Calculated properties

According to r2SCAN meta-GGA, the (110) surface of CuInSn2 (P4/mmm) (6.8 Å film) has an average nearest-neighbour interatomic distance of 2.854 Å, a slab thickness between the outermost nuclei of 4.937 Å and a closest atom–atom distance of 2.618 Å.
According to r2SCAN meta-GGA, the (100) surface of RuPtNi2 (I-4m2) (3.6 Å film) has an average nearest-neighbour interatomic distance of 2.469 Å, a slab thickness between the outermost nuclei of 2.077 Å and a closest atom–atom distance of 2.445 Å.
At the DFT (PBEsol) level, a slab cut parallel to the (10$\bar{1}$0) plane of Na$_3$Ba$_3$As$_2$Bi (thickness ≈ 7 Å, indices referred to the ordered cell, Sr substituted for the outermost Ba) shows an average nearest-neighbour interatomic distance of 3.019 Å, a thickness t measured between outermost atomic centres of 5.623 Å and a nearest-neighbor distance between a substituted site and the rest of the film of 2.973 Å.
At the DFT (PBEsol) level, TlCrOsO$_6$(11$\bar{2}$0) surface (P312) (d$_{slab}$ = 10.2 Å) shows an average nearest-neighbour interatomic distance of 1.877 Å, a slab thickness between the outermost nuclei of 10.28 Å and a closest atom–atom distance of 1.561 Å.
According to r2SCAN meta-GGA, the (100) surface of Ta3TiC4 (I4/mmm) (6.6 Å film) has an average nearest-neighbour interatomic distance of 2.144 Å, a slab thickness between the outermost nuclei of 4.544 Å and a closest atom–atom distance of 2.067 Å.
At the r2SCAN meta-GGA level, Nb₂WCrC₂ (110) (#99) (11.1 Å thick film) shows an average nearest-neighbour interatomic distance of 2.064 Å, a slab thickness between the outermost nuclei of 9.253 Å and a closest atom–atom distance of 1.921 Å.
At the DFT (PBEsol) level, a (010) film of SrMg5In6 (about 7 Å thick ({110} on the underlying tetragonal axes), with Al for the outermost In) shows an average nearest-neighbour interatomic distance of 3.055 Å, a thickness t measured between outermost atomic centres of 4.831 Å and a nearest-neighbor distance between a substituted site and the rest of the film of 2.900 Å.
According to HSE06+D3, a 2D sheet of CuP$_2$BiSe$_6$ (R$\bar{3}$) (2 monolayers) has an average nearest-neighbour interatomic distance of 2.278 Å, a thickness t measured between outermost atomic centres of 10.51 Å and an average spacing between adjacent layers of 7.119 Å.
According to HSE06 hybrid DFT, the (010) surface of KNO2 (P21/c) (9.5 Å film) has an average nearest-neighbour interatomic distance of 1.612 Å, a slab thickness between the outermost nuclei of 7.930 Å and a closest atom–atom distance of 1.238 Å.
At the r2SCAN meta-GGA level, NaAuSe$_2$(010) surface (P2$_1$/c) (d$_{slab}$ = 12.5 Å) shows an average nearest-neighbour interatomic distance of 2.578 Å, a slab thickness between the outermost nuclei of 11.18 Å and a closest atom–atom distance of 2.360 Å.
According to DFT (PBEsol), a (11-20) film of SrPdSb (about 9 Å thick (on the ordered crystal's own axes), with Bi for the outermost Sb) has an average nearest-neighbour interatomic distance of 2.803 Å, a thickness t measured between outermost atomic centres of 7.585 Å and a nearest-neighbor distance between a substituted site and the rest of the film of 2.684 Å.
At the r2SCAN meta-GGA level, NiCu$_2$Al$_3$(110) surface (P4/mmm) (d$_{slab}$ = 10.4 Å) shows an average nearest-neighbour interatomic distance of 2.490 Å, a slab thickness between the outermost nuclei of 8.458 Å and a closest atom–atom distance of 2.381 Å.
According to DFT (PBEsol), the (010) facet of TbNbO$_4$ (terbium orthoniobate) (C2/c) (d$_{slab}$ = 5.5 Å) has an average nearest-neighbour interatomic distance of 1.906 Å, a slab thickness between the outermost nuclei of 4.630 Å and a closest atom–atom distance of 1.834 Å.
At the DFT (PBEsol) level, a slab cut parallel to the (010) plane of CaPb$_2$Te$_3$ (thickness ≈ 10 Å, Ba substituted for the outermost Ca) shows an average nearest-neighbour interatomic distance of 3.146 Å, a thickness t measured between outermost atomic centres of 6.688 Å and a nearest-neighbor distance between a substituted site and the rest of the film of 3.324 Å.
According to DFT (PBEsol), a slab cut parallel to the (11$\bar{2}$0) plane of ScCuO$_2$ (thickness ≈ 10 Å, In substituted for the outermost Sc) has an average nearest-neighbour interatomic distance of 1.867 Å, a thickness t measured between outermost atomic centres of 8.066 Å and a nearest-neighbor distance between a substituted site and the rest of the film of 2.020 Å.
At the r2SCAN meta-GGA level, the (110) surface of La3Pt4Ge2 (C2/m) (8.0 Å film) shows an average nearest-neighbour interatomic distance of 2.618 Å, a slab thickness between the outermost nuclei of 6.986 Å and a closest atom–atom distance of 2.401 Å.